Calculated properties

Task: estimate the GGA-PBEsol result for NaCl3 in R-3m.
Answer: elastic modulus C11 13.56 GPa, elastic modulus C12 9.77 GPa, elastic modulus C13 15.20 GPa, elastic modulus C33 57.29 GPa and elastic modulus C44 0.85 GPa

Q: What does GGA-PBEsol give for Sn5STe4 in R-3m (+2% isotropic strain within the (10-10) plane)?
A: The strain-induced change in total energy is 5.347 meV per atom and the mean in-plane stress σ∥ (positive = tensile) is 1.452 GPa.

Q: What does DFT-LDA give for BSe in R-3m?
A: The me* is 0.34 m₀.

Task: estimate the AM05 result for CsRbCaH4 in Cmcm.
Answer: θD from the mean sound velocity 240.9 K

Q: What does GGA-PBEsol give for Pb3CdSe4 in I4/mmm (at 2 gigapascals)?
A: The computed E_gap is 0.00 eV.

Q: What does GGA-PBE give for Nb4Mn4As7 in Fmm2?
A: The largest local magnetic moment (spin contribution) is 2.150 μB.

Task: estimate the MACE-MPA-0 (machine-learned potential) result for LaSc3O6 in R-3.
Answer: volume per atom 14.3 A^3/atom

Q: What does r²SCAN+rVV10 give for TiSn2Se6 in R-3?
A: The computed E_gap is 0.00 eV.

Q: What does r²SCAN+rVV10 give for Si3N in Cmmm?
A: The maximum distance from N to its first-shell neighbors is 1.109 Å.

Task: estimate the GGA-PBEsol result for Ir6NiRu in Cmmm (+2.4% isotropic strain within the (001) plane).
Answer: volume per atom 14.1 A^3/atom

Q: What does GGA-PBEsol give for Hg4ZnSeTe4 in I-4m2 (+2% biaxial strain in the (001) plane)?
A: The strain-induced change in total energy is 3.285 meV per atom and the mean in-plane stress σ∥ (positive = tensile) is 0.813 GPa.

Task: estimate the MACE-MPA-0 (machine-learned potential) result for TaNi7 in P-6m2 (remark: without LO-TO splitting).
Answer: ω_max(Γ) 262 cm-1

Task: estimate the PBEsol+DMFT result for Ti3Te4 in C2/m (at 4.5 gigapascals).
Answer: largest persistent d-electron local moment in the paramagnet 0.424 μB, largest equal-time local magnetic moment of any d shell 1.676 μB and quasiparticle mass renormalization 1.348

Task: estimate the r²SCAN+D3(BJ) result for MoW3Se7Te in P3m1.
Answer: volume per atom 21.1 A^3/atom

Q: What does SevenNet-0 (machine-learned potential) give for Ta4IrCd3 in Pmmm (remark: doubtful: it relaxed to a cell whose proportions differ from the given one's by over 8%)?
A: The G_VRH is 37.07 GPa, the E_Hill is 104.4 GPa, the ν_VRH is 0.408, the isotropic aggregate VP is 4.095 km s⁻¹, the transverse wave speed cT in a polycrystalline solid is 1.610 km s⁻¹ and the θD from the mean sound velocity is 206.6 K.

Q: What does WC give for PdAuGa2 in P4/mmm?
A: The volume per atom is 15.5 A^3/atom.